DFT results

We ran r2SCAN on glauberite (Na$_{2}$Ca(SO$_{4}$)$_{2}$) and found that its magnitude of e²qQ/h at the Ca site is 2.17 MHz, its highest Ca NQR frequency is 0.453 MHz, its S-site V$_{zz}$ is 0.23 ×10²¹ V/m², its η$_{Q}$(S) is 0.84, its magnitude of e²qQ/h at the S site is 0.383 MHz and its highest S NQR frequency is 0.213 MHz.

We ran r2SCAN on Y2NiGa8 (space group P4/mmm) and found that its spectral width of the indefinite-permittivity range is 0.00 eV and its ⟨ε$_{2}$^inter⟩ (800–2500 nm) is 44.

When tetragonal Ca$_{2}$PdPt$_{4}$Sb$_{3}$ (space group P$\bar{4}$m2) is calculated with r2SCAN, the DOS at E$_{F}$ is 0.47 per eV per atom.

We ran r2SCAN on tetragonal Ba$_{3}$IrO$_{6}$ (space group P4/mnc) and found that its size of the spin moment per iridium atom with spin-orbit interaction included is 1.12 Bohr magnetons and its size of the spin moment per oxygen atom with spin-orbit interaction included is 0.15 Bohr magnetons.

When orthorhombic AgMnUSe$_{4}$ (space group Imma) is calculated with r2SCAN, the μ$_{0M}$ is 0.40 T and the electron spin polarisation at ε$_{F}$ is 100 %.

When orthorhombic HfNi$_{5}$P$_{4}$ (space group Immm) is calculated with r2SCAN, the volume-normalised absorption cross-section of a small spherical particle in water over 400–700 nm is 18 μm²/μm³ and the volume-normalised absorption cross-section of a small spherical particle in water over 700–1350 nm is 7.2 μm²/μm³.

When tetragonal Hf$_{2}$Pd$_{2}$In (space group P4/mbm) is calculated with r2SCAN, the unscreened plasma frequency is 3.95 eV, the square root of the mean-square Fermi velocity is 4.86 ×10⁵ m/s, the resistivity–mean free path product (ρλ) is 16.5 ×10⁻¹⁶ Ω m², the lowest Drude plasma frequency is 2.53 eV, the maximum Drude plasma frequency is 5.84 eV and the ρλ product along the best axis is 8.22 ×10⁻¹⁶ Ω m².

When orthorhombic V$_{6}$IrGa (space group Amm2) is calculated with r2SCAN, the spectral width of the indefinite-permittivity range is 0.00 eV and the ⟨ε$_{2}$^inter⟩ (800–2500 nm) is 66.

We ran r2SCAN on orthorhombic RbPbCuF$_{6}$ (space group Imma) and found that its magnetization M is 0.00 μB per atom.

We ran r2SCAN+U on SrCoTeO5 (space group C2/c) (remark: elastically unstable) and found that its second-order elastic constant C$_{11}$ is 131 GPa, its second-order elastic constant C$_{12}$ is 66.6 GPa, its second-order elastic constant C$_{13}$ is 73.6 GPa, its second-order elastic constant C$_{22}$ is 203 GPa, its second-order elastic constant C$_{23}$ is 88.1 GPa and its second-order elastic constant C$_{33}$ is 215 GPa.

We ran r2SCAN+rVV10 on monoclinic Sc$_{3}$SbTe$_{2}$ (space group C2/c) and found that its CIELAB lightness L* is 61, its CIELAB a* is 1, its color parameter b* is -5 and its C* is 5.

When YCuSnSe3 (space group P21/m) is calculated with r2SCAN, the Se 4p orbital occupancy per atom is 4.7 and the centroid of the occupied Se 4p PDOS (E$_{VBM}$ = 0) is -2.93 eV.

We ran r2SCAN on hexagonal LaPd$_{3}$Al$_{2}$ (space group P6/mmm) and found that its bare conduction-electron plasma energy E$_{p}$ is 5.14 eV, its smallest eigenvalue of the unscreened plasma frequency tensor is 3.64 eV, its lowest plasmon energy is 12.03 eV, its negative of the ratio of the real to the imaginary part of the permittivity at 633 nm is 0.42, its solar absorptivity of the opaque material is 39 % and its daylight transmittance of a 10 nm film is 38 %.

We ran r2SCAN on YbZn2P2 (space group P-3m1) and found that its second-order elastic constant C$_{11}$ is 157 GPa, its second-order elastic constant C$_{12}$ is 48.6 GPa, its second-order elastic constant C$_{13}$ is 41.9 GPa, its second-order elastic constant C$_{33}$ is 131 GPa, its second-order elastic constant C$_{44}$ is 45.7 GPa and its second-order elastic constant C$_{14}$ is 7.3 GPa.

We ran r2SCAN+rVV10 on trigonal LiCdSBr (space group P3m1) and found that its ΔE$_{f}$ is -1.21 eV per atom.

When monoclinic CaMnBr$_{4}$ (space group C2/m) is calculated with HSE06, the calculated energy band gap is 4.66 eV.

We ran r2SCAN+rVV10 on tetragonal Sr$_{2}$IrSbN (space group P4/mmm) and found that its ρλ along the worst axis is 56.2 ×10⁻¹⁶ Ω m².

We ran r2SCAN on monoclinic Gd$_{3}$Cu$_{2}$Ge$_{4}$ (space group C2/m) and found that its closest Cu–Ge contact distance is 2.32 Å, its closest Gd–Cu contact distance is 3.05 Å and its closest Gd–Ge contact distance is 3.08 Å.

We ran r2SCAN on hexagonal Co$_{3}$Ni (space group P$\bar{6}$m2) and found that its ΔE$_{f}$ is 0.01 eV per atom.

When MnAlIrO6 (space group P-31c) is calculated with r2SCAN+U, the closest Al–O contact distance is 1.88 Å, the closest Ir–O contact distance is 1.94 Å and the closest Mn–O contact distance is 1.96 Å.

We ran r2SCAN on monoclinic Zr$_{2}$NiSi (space group P2$_{1}$/m) and found that its reflectance at 450 nm is 44 %, its reflectance at 550 nm is 44 %, its reflectance at 633 nm is 50 % and its reflectance at 650 nm is 51 %.

When triclinic Ca$_{2}$Bi$_{10}$O$_{17}$ (space group P1) is calculated with HSE06, the calculated energy band gap is 3.47 eV.

We ran r2SCAN+rVV10 on orthorhombic SrLaAgS$_{3}$ (space group Pnma) and found that its Ag 4d orbital occupancy per atom is 9.8, its centroid of the occupied Ag 4d PDOS (E$_{VBM}$ = 0) is -3.67 eV, its La 5d orbital occupancy per atom is 1.9, its La 4f orbital occupancy per atom is 0.2, its centroid of the occupied La 4f PDOS (E$_{VBM}$ = 0) is -1.23 eV and its S 3p orbital occupancy per atom is 5.0.

We ran r2SCAN+rVV10 on NiTh5Se4 (space group I4/m) and found that its volume-normalised absorption cross-section of a small spherical particle in water over 400–700 nm is 26 μm²/μm³ and its volume-normalised absorption cross-section of a small spherical particle in water over 700–1350 nm is 6.7 μm²/μm³.

When hexagonal SrAu$_{2}$In (space group P6$_{3}$/mmc) is calculated with r2SCAN, the mean Bader charge on strontium atoms is 1.44 e, the mean Bader charge on gold atoms is -0.94 e and the mean Bader charge on indium atoms is 0.43 e.

We ran r2SCAN+U+rVV10 on NiMn2O6 (space group C2/m) and found that its calculated energy band gap is 1.50 eV.

When Co5PdTe12 (space group C2/m) is calculated with r2SCAN+rVV10, the magnetization M is 0.00 μB per atom.

We ran r2SCAN on tetragonal LiPaAsO (space group P4/nmm) and found that its Pa 6d PDOS at E$_{F}$ (states/eV/Pa atom) is 0.11, its Pa 5f PDOS at E$_{F}$ (states/eV/Pa atom) is 1.01, its As 4s PDOS at E$_{F}$ (states/eV/As atom) is 0.002, its As 4p PDOS at E$_{F}$ (states/eV/As atom) is 0.055 and its O 2p PDOS at E$_{F}$ (states/eV/O atom) is 0.009.

When orthorhombic LaRh$_{3}$Bi (space group Imma) is calculated with r2SCAN, the volume-normalised absorption cross-section of a small spherical particle in water over 400–700 nm is 16 μm²/μm³ and the volume-normalised absorption cross-section of a small spherical particle in water over 700–1350 nm is 4.6 μm²/μm³.

When tetragonal KIr$_{4}$O$_{8}$ (space group I4/m) is calculated with r2SCAN, the volume-normalised absorption cross-section of a small spherical particle in water over 400–700 nm is 11 μm²/μm³ and the volume-normalised absorption cross-section of a small spherical particle in water over 700–1350 nm is 6.7 μm²/μm³.

When orthorhombic Cu$_{2}$BSe$_{3}$ (space group Cmc2$_{1}$) is calculated with r2SCAN, the CIELAB lightness L* is 45, the CIELAB a* is -4, the color parameter b* is -13 and the C* is 14.

We ran r2SCAN on tetragonal Cu$_{7}$Ag (space group P4/mmm) and found that its reflectance at 450 nm is 57 %, its reflectance at 550 nm is 67 %, its reflectance at 633 nm is 72 % and its reflectance at 650 nm is 74 %.